Calculated properties

## interstitial H atom in the vicinity of the a-Al2O3/a-InGaZnO4 interface, 0.5 Å from interface 1 in a-InGaZnO4, bonded to 1 O for q = +1 and to 1 Ga + 1 Zn for q = -1
HSE06 results
remark: one site in one model; this method missed its lab check
isotropic hyperfine coupling constant A_iso of the 1H nucleus with the most spin density, charge state 0: 1367.5 MHz

## interstitial H atom near the interface of Al0.25Ga0.75N strained in-plane to GaN(0001), 5.0 Å into the Al0.25Ga0.75N from interface 1, the Ga face, (0001), of GaN against Al0.25Ga0.75N, bonded to 1 N at charge +1, bonded to 1 Al + 2 Ga at charge -1
HSE06 results
remark: one site in one model; this method missed its lab check
isotropic hyperfine coupling constant A_iso of the 1H nucleus with the most spin density, charge state 0: 1182.4 MHz

## an O vacancy with added 2 H near the interface of amorphous HfO2 on amorphous InGaZn4O7, 0.2 Å into the amorphous HfO2 from interface 1
HSE06 results
remark: one site in one model; this method missed its lab check
isotropic hyperfine coupling constant A_iso of the 1H nucleus with the most spin density, charge state +1: 364.2 MHz

## oxygen vacancy with 2 incorporated hydrogen atoms near the interface of amorphous Al2O3 on amorphous InGa3Zn2O8, within non-crystalline Al2O3, 0.7 Å from interface no. 1
HSE06 results
remark: one site in one model; this method missed its lab check
isotropic hyperfine coupling constant A_iso of the 1H nucleus with the most spin density, charge state +1: 667.5 MHz

## interstitial H atom in the vicinity of the a-HfO2/a-InGaZnO4 interface, 0.3 Å from interface 1 in a-HfO2, bonded to 1 O for q = +1 and to 1 In + 1 Zn for q = -1
HSE06 results
remark: one site in one model; this method missed its lab check
isotropic hyperfine coupling constant A_iso of the 1H nucleus with the most spin density, charge state 0: 1184.5 MHz

## oxygen vacancy with 2 incorporated hydrogen atoms near the interface of amorphous SiO2 on amorphous InGaZnO4, within non-crystalline SiO2, 5.6 Å from interface no. 1
HSE06 results
remark: one site in one model; this method missed its lab check
isotropic hyperfine coupling constant A_iso of the 1H nucleus with the most spin density, charge state +1: 1455.2 MHz

## interstitial H near the interface of nitrided SiO2 on 4H-SiC(11-20), 6.8 Å into the 4H-SiC from interface 2, bonded to 1 C at charge +1, bonded to 4 Si at charge -1
HSE06 results
remark: one site in one model; this method missed its lab check
isotropic hyperfine coupling constant A_iso of the 1H nucleus with the most spin density, charge state 0: 1062.7 MHz

## interstitial H near the interface of monoclinic HfO2(001) on amorphous SiO2, 4.4 Å into the amorphous SiO2 from interface 2, bonded to 1 O at charge +1, bonded to 1 Si at charge -1
HSE06 results
remark: one site in one model; this method missed its lab check
isotropic hyperfine coupling constant A_iso of the 1H nucleus with the most spin density, charge state 0: 1469.6 MHz

## O vacancy with 2 added H atoms near the amorphous Al2O3/bixbyite In2O3(001) interface, within non-crystalline Al2O3, 0.1 Å from interface no. 1
HSE06 results
remark: one site in one model; this method missed its lab check
isotropic hyperfine coupling constant A_iso of the 1H nucleus with the most spin density, charge state +1: 825.7 MHz

## interstitial H atom in the vicinity of the a-Al2O3/a-SiO2 interface, distance to interface 1 = 2.1 Å, in a-Al2O3, CN(O) = 1 at q = +1, CN(Al) = 2 at q = -1
HSE06 results
remark: one site in one model; this method missed its lab check
isotropic hyperfine coupling constant A_iso of the 1H nucleus with the most spin density, charge state 0: 1316.7 MHz

## interstitial H atom in the vicinity of the a-Al2O3/a-In3GaZn2O8 interface, distance to interface 1 = 5.8 Å, in a-Al2O3, CN(O) = 1 at q = +1, CN(Al) = 2 at q = -1
HSE06 results
remark: one site in one model; this method missed its lab check
isotropic hyperfine coupling constant A_iso of the 1H nucleus with the most spin density, charge state 0: 1406.1 MHz

## hydrogen interstitial (H_i) in the vicinity of the monolayer WSe2/a-HfO2 interface, 0.3 Å into the monolayer WSe2 from interface 1, bonded to 1 O at charge +1, bonded to 1 Hf at charge -1
HSE06+D3(BJ) results
remark: one site in one model; this method missed its lab check
isotropic hyperfine coupling constant A_iso of the 1H nucleus with the most spin density, charge state 0: 561.3 MHz